Simulation summary

triclinic C9H8INO2S [No. 2], P = 6 GPa by rVV10 (remark: doubtful: the cell isn't fully relaxed; without LO-TO splitting) -> ω_max(Γ) 3119 1/cm
BiNbO4 [Cmc21], -1% uniaxial strain along [100] by DFT (r2SCAN) -> direction-averaged hole mass mh (harmonic mean) 1.535 m0, strain energy Es 1.276 meV/atom, axial stress under uniaxial loading (tensile positive) -2.863 GPa
orthorhombic Mg2Pb3Se4Te [No. 44] by DFT (r2SCAN) -> computed band-gap energy 0.95 eV
orthorhombic Ir3Co2 [No. 65] by DFT (PBEsol) -> longitudinal wave velocity of the polycrystalline aggregate 5.408 km s⁻¹, transverse wave speed cT in a polycrystalline solid 3.013 km s⁻¹, ΘD (elastic) 428.2 K
trigonal Hg3Zn3SeTe5 [No. 156] by DFT (LDA) -> formation energy per atom -0.15 eV/atom
La4FeCuCo2Ge8 [Cm], -4.5% biaxial strain in the (001) plane, other dimensions held by DFT (r2SCAN) -> density of states within about 0.4 eV of the Fermi energy 0.467 states/eV per atom, strain energy Es 60.25 meV/atom, avg. in-plane stress (+ = tension) -12.31 GPa
rhombohedral TlFeCl6 [No. 148] by DFT (LDA) (remark: doubtful: it includes the strain energy of another functional's geometry) -> formation energy per atom -0.81 eV/atom
hexagonal PdNi7 [No. 187] by DFT (r2SCAN) -> average volume per atom 11.2 Å^3/atom